{"compound": "AlWO₄", "space_group": "No. 65", "system": "ε_biax = +3.6% in the (010) plane, all other strains zero", "method": "HSE06", "remark": "doubtful", "frequency of the lowest Γ-point optical mode (negative values denote imaginary frequencies) [cm⁻¹]": -39.59}
{"compound": "ordered Si₀.₅Ge₀.₅O₂", "space_group": "No. 1", "system": "under 2 GPa pressure", "method": "r²SCAN", "frequency of the lowest Γ-point optical mode (negative values denote imaginary frequencies) [cm⁻¹]": 72.61}
{"compound": "Sc₄Te₃", "space_group": "No. 166", "method": "rVV10", "frequency of the lowest Γ-point optical mode (negative values denote imaginary frequencies) [cm⁻¹]": 61.74}
{"compound": "Sr₂GeSe₃", "space_group": "No. 164", "method": "PBEsol", "frequency of the lowest Γ-point optical mode (negative values denote imaginary frequencies) [cm⁻¹]": 30.89, "mean clamped-ion dielectric constant": 8.395, "direction-averaged n(0)": 2.897}
{"compound": "Ga₂GeS", "space_group": "No. 122", "system": "under 4 GPa pressure", "method": "PET-OMat-S (machine-learned potential)", "frequency of the lowest Γ-point optical mode (negative values denote imaginary frequencies) [cm⁻¹]": 65.16}
{"compound": "B₄N₂PAs", "space_group": "No. 156", "method": "HSE06", "frequency of the lowest Γ-point optical mode (negative values denote imaginary frequencies) [cm⁻¹]": 136.2}
{"compound": "ordered Mg₀.₅Zn₀.₅Te", "space_group": "No. 115", "system": "biaxially strained by -2.25% in the (001) plane", "method": "PBEsol", "frequency of the lowest Γ-point optical mode (negative values denote imaginary frequencies) [cm⁻¹]": 36.33, "mean clamped-ion dielectric constant": 7.149, "direction-averaged n(0)": 2.674, "birefringence Δn (n_e − n_o)": -0.021}
{"compound": "alpha-Bi₂Te₃", "method": "rev-vdW-DF2", "frequency of the lowest Γ-point optical mode (negative values denote imaginary frequencies) [cm⁻¹]": 40.77}
{"compound": "GaHfSc₂", "space_group": "No. 123", "method": "SG4", "frequency of the lowest Γ-point optical mode (negative values denote imaginary frequencies) [cm⁻¹]": 111.8}
{"compound": "PtCuB₂", "space_group": "No. 119", "system": "under 4.5 GPa pressure", "method": "r²SCAN", "frequency of the lowest Γ-point optical mode (negative values denote imaginary frequencies) [cm⁻¹]": 108.8}
{"compound": "PbSe", "space_group": "No. 11", "system": "under 1.5 GPa pressure", "method": "PET-MAD-S 1.6 (machine-learned potential)", "frequency of the lowest Γ-point optical mode (negative values denote imaginary frequencies) [cm⁻¹]": 29.83}
{"compound": "InGaNAs", "space_group": "No. 31", "system": "ε_biax = -3% in the (001) plane, all other strains zero", "method": "r²SCAN", "frequency of the lowest Γ-point optical mode (negative values denote imaginary frequencies) [cm⁻¹]": 68.90}
{"compound": "NiPt₃Mn₄", "space_group": "No. 123", "system": "at the lattice parameters of Mn₄Co₃Ni", "method": "MACE-MPA-0 (machine-learned potential)", "frequency of the lowest Γ-point optical mode (negative values denote imaginary frequencies) [cm⁻¹]": 93.61}
{"compound": "Hf4P", "space_group": "Pm-3m", "method": "r²SCAN", "frequency of the lowest Γ-point optical mode (negative values denote imaginary frequencies) [cm⁻¹]": -56.39}
{"compound": "Sr2AuSb", "space_group": "Amm2", "method": "r²SCAN", "frequency of the lowest Γ-point optical mode (negative values denote imaginary frequencies) [cm⁻¹]": 52.32}
{"compound": "GeSbTe₃", "space_group": "No. 160", "method": "r2SCAN+rVV10", "frequency of the lowest Γ-point optical mode (negative values denote imaginary frequencies) [cm⁻¹]": 40.51}
{"compound": "AlB₄N₅", "space_group": "No. 119", "system": "biaxially strained by -1.5% in the (001) plane", "method": "PBEsol", "frequency of the lowest Γ-point optical mode (negative values denote imaginary frequencies) [cm⁻¹]": 237.7, "mean clamped-ion dielectric constant": 4.787, "direction-averaged n(0)": 2.188, "birefringence Δn (n_e − n_o)": 0.030}
{"compound": "ordered K₀.₅Li₀.₅CuBr₂", "space_group": "No. 23", "method": "PBEsol+D3", "frequency of the lowest Γ-point optical mode (negative values denote imaginary frequencies) [cm⁻¹]": 13.78}
{"compound": "V₂Ag₂MgBaO₈", "space_group": "No. 147", "method": "r²SCAN", "frequency of the lowest Γ-point optical mode (negative values denote imaginary frequencies) [cm⁻¹]": 50.88}
{"compound": "Sn₇C", "space_group": "No. 25", "system": "[001] axis strained uniaxially by +1.5%", "method": "PBEsol", "frequency of the lowest Γ-point optical mode (negative values denote imaginary frequencies) [cm⁻¹]": 31.67}
{"compound": "SnZrBa₂O₆", "space_group": "No. 123", "method": "rigid-ion Morse (force field)", "frequency of the lowest Γ-point optical mode (negative values denote imaginary frequencies) [cm⁻¹]": 96.55}
{"compound": "V₂NbSi₆", "space_group": "No. 21", "method": "PBEsol", "frequency of the lowest Γ-point optical mode (negative values denote imaginary frequencies) [cm⁻¹]": 150.2}
{"compound": "MgCdSi2As4", "space_group": "I-4", "system": "+2.4% uniaxial strain along [110]", "method": "PBEsol", "frequency of the lowest Γ-point optical mode (negative values denote imaginary frequencies) [cm⁻¹]": 55.72}
{"compound": "NiCuH₃", "space_group": "No. 221", "method": "PET-OMat-S (machine-learned potential)", "frequency of the lowest Γ-point optical mode (negative values denote imaginary frequencies) [cm⁻¹]": 102.9}